Task: estimate the DFT-r2SCAN result for solute Si atoms in Ni-Al compound Ni$_2$Al$_3$ (P$\bar{3}$m1) (rich limits set by the pure elements or spontaneous vacancies, ignoring other compounds) (remark: this method missed its lab check).
Answer: equilibrium activation energy Q for diffusion via Al vacancies in the Ni-rich limit, measured from its lowest-energy site 3.17 eV and activation energy for Al-vacancy-mediated diffusion at equilibrium under Al-rich conditions, referenced to the most stable site 4.23 eV

Q: What does DFT-r2SCAN give for dissolved V in Ru2Al3 (I4/mmm) (rich limits set by the pure elements or spontaneous vacancies, ignoring other compounds) (remark: this method missed its lab check)?
A: The equilibrium activation energy Q for diffusion via Al vacancies in the Ru-rich limit, measured from its lowest-energy site is 3.04 eV and the activation energy for Al-vacancy-mediated diffusion at equilibrium under Al-rich conditions, referenced to the most stable site is 5.20 eV.

Task: estimate the PBEsol on r2SCAN geometries result for solute Fe atoms in Sc-Al compound ScAl (Pm$\bar{3}$m) (rich limits set by the pure elements or spontaneous vacancies, ignoring other compounds) (remark: the same calculation in r2SCAN missed its lab check; this route is in doubt).
Answer: equilibrium activation energy Q for diffusion via Al vacancies in the Sc-rich limit, measured from its lowest-energy site 3.19 eV and activation energy for Al-vacancy-mediated diffusion at equilibrium under Al-rich conditions, referenced to the most stable site 4.22 eV

Task: estimate the DFT-r2SCAN result for solute In atoms in Au-Al compound AuAl$_2$ (Fm$\bar{3}$m) (rich limits set by the pure elements or spontaneous vacancies, ignoring other compounds) (remark: this method missed its lab check).
Answer: equilibrium activation energy Q for diffusion via Al vacancies in the Au-rich limit, measured from its lowest-energy site 2.09 eV and activation energy for Al-vacancy-mediated diffusion at equilibrium under Al-rich conditions, referenced to the most stable site 2.82 eV

Task: estimate the optB86b-vdW on r2SCAN geometries result for solute Ta atoms in Os-Al compound OsAl (Pm$\bar{3}$m) (rich limits set by the pure elements or spontaneous vacancies, ignoring other compounds) (remark: the same calculation in r2SCAN missed its lab check).
Answer: equilibrium activation energy Q for diffusion via Al vacancies in the Os-rich limit, measured from its lowest-energy site 6.99 eV and activation energy for Al-vacancy-mediated diffusion at equilibrium under Al-rich conditions, referenced to the most stable site 7.72 eV

Task: estimate the optB86b-vdW on r2SCAN geometries result for solute K atoms in Cu-Al compound CuAl$_2$ (I4/mcm) (rich limits set by the pure elements or spontaneous vacancies, ignoring other compounds) (remark: the same calculation in r2SCAN missed its lab check).
Answer: equilibrium activation energy Q for diffusion via Al vacancies in the Cu-rich limit, measured from its lowest-energy site 1.64 eV and activation energy for Al-vacancy-mediated diffusion at equilibrium under Al-rich conditions, referenced to the most stable site 1.88 eV

Q: What does RPBE on r2SCAN geometries give for solute Y atoms in Ti-Al compound TiAl$_3$ (I4/mmm) (rich limits set by the pure elements or spontaneous vacancies, ignoring other compounds) (remark: the same calculation in r2SCAN missed its lab check)?
A: The equilibrium activation energy Q for diffusion via Al vacancies in the Ti-rich limit, measured from its lowest-energy site is 2.76 eV and the activation energy for Al-vacancy-mediated diffusion at equilibrium under Al-rich conditions, referenced to the most stable site is 5.17 eV.